MACE-MPA-0 (machine-learned potential) run on CoNi₂ (Immm) finished: shear modulus (Hill average) = 111.0 GPa, Young's modulus (Hill average) = 285.3 GPa, Poisson's ratio (Hill average) = 0.284, longitudinal speed of sound in a polycrystal = 6.433 km/s, transverse speed of sound in a polycrystal = 3.530 km/s, elastic Debye temperature = 527.6 K
SevenNet-l3i5 (machine-learned potential) run on ordered ZnS₀.₅Se₀.₂₅Te₀.₂₅ (P3m1), neutral zinc monovacancy (V_Zn) (site 1 of 8), supercell size: 48 atoms, reference: pure elements finished: formation energy = 1.66 eV
HSE run on PtPd₃Bi₈ (0001) surface (R3̄), thickness t = 3.9 Å finished: calculated band gap = 0.00 eV
WC run on AgCuSb (P4/nmm) finished: density of states within about 0.2 eV of the Fermi level = 0.334 states/eV per atom
GGA-PBEsol run on In₃Al₄As₇ (Cm), phosphorus atom occupying an arsenic lattice site (P_As) (site 1 of 7), 1 out of 21 finished: calculated widest gap near the Fermi level = 0.640 eV, calculated gap between filled and empty levels = 0.640 eV
r²SCAN run on ordered InCl₀.₆I₀.₄ (C2/m) finished: calculated band gap = 1.37 eV
r2SCAN+SOC run on ordered In₀.₂₅Ga₀.₇₅P₀.₅Sb₀.₅ (P4̄m2), boron atom occupying a gallium lattice site (B_Ga) (next to 4 Sb), 1 out of 12 finished: substitution energy = 1.50 eV
GGA-PBEsol run on H-phase Ti₂AlC, iron atom occupying an aluminum lattice site (Fe_Al), 1 out of 8 finished: density of states within about 0.4 eV of the Fermi level = 0.551 states/eV per atom, spin polarisation near the Fermi level = -8.59 %, net spin moment of the cell = 2.81 μB, largest spin moment on one atom = 2.702 μB
r2SCAN+rVV10 run on W₃Se₂Te₄ (P6̄m2), bromine atom occupying a selenium lattice site (Br_Se), 1 out of 8 finished: substitution energy = 1.25 eV
HSE run on YPt₄GaAl₂ (R3̄m), neutral gallium monovacancy (V_Ga), 32-atom simulation cell finished: density of states within about 0.4 eV of the Fermi level = 0.284 states/eV per atom
AM05 run on AgCd₂GaTe₄ (I4̄2m) finished: calculated widest gap near the Fermi level = 0.449 eV, calculated gap between filled and empty levels = 0.449 eV
r²SCAN run on Ta₄MoRuC₂N₄ (Cm) finished: density of states within about 0.4 eV of the Fermi level = 0.406 states/eV per atom, energy of mixing from Ta2MoCN2 and Ta2RuCN2 in the Pm structure = 18.63 meV/atom
r²SCAN run on Ni₇In₃ (C2/m) finished: formation energy = -0.04 eV per atom
LAK run on Sb₂SeTe₂ (C2/m) (remark: doubtful: it includes the strain energy of another functional's geometry) finished: formation energy = -0.05 eV per atom
GGA-PBEsol run on tetragonal spinel MnV₂O₄ (I4₁/amd), titanium atom occupying a vanadium lattice site (Ti_V), 1 out of 8 (remark: not the ground state) finished: density of states within about 0.4 eV of the Fermi level = 0.744 states/eV per atom, spin polarisation near the Fermi level = 53.96 %, net spin moment of the cell = 32.58 μB, largest spin moment on one atom = 3.932 μB
OFR2 run on Ba₂MoO₄ (I4/mmm) (remark: doubtful: it includes the strain energy of another functional's geometry) finished: formation energy = -2.59 eV per atom
MVS run on CsKS (100) surface (P4/nmm), thickness t = 15.1 Å finished: electron affinity = 0.41 eV
HSE run on ordered Ga₁.₅Al₀.₅NAs (010) surface (Cm), thickness t = 8.9 Å finished: calculated smallest direct gap = 0.887 eV
HSE run on Ta5W3 (Im-3m) finished: calculated band gap = 0.00 eV
r²SCAN run on ordered Sn₀.₃₁₂₅Ge₀.₆₈₇₅ (P4̄m2), neutral tin monovacancy (V_Sn) (site 3 of 3), 32-atom simulation cell finished: mean outward shift of the defect site's first shell of neighbours = -0.873 Å, largest shift of a host atom = 3.206 Å
r²SCAN run on CrRh₂, slab cut parallel to the (101̄0) plane, around 12 angstroms thick, outermost rhodium swapped out for palladium finished: calculated band gap = 0.00 eV
GGA-PBEsol run on ErRu2Sn (I4/mmm) finished: density of states within about 0.4 eV of the Fermi level = 1.876 states/eV per atom, spin polarisation near the Fermi level = -67.16 %, largest spin moment on one atom = 2.783 μB
rev-vdW-DF2 run on Y3Pd3Ag2 (P63/mcm), neutral Ag vacancy, 32-atom cell, from the pure elements (remark: doubtful: it includes the strain energy of another functional's geometry) finished: formation energy = 1.25 eV
DFT-LDA run on chalcopyrite CuAlSe2 (I-42d), Mn substituting for Al, 1 in 8 finished: calculated widest gap near the Fermi level = 0.761 eV, calculated gap between filled and empty levels = 0.000 eV [experimental value: undoped CuAlSe2 (chalcopyrite, I-42d): band gap = 2.67 eV]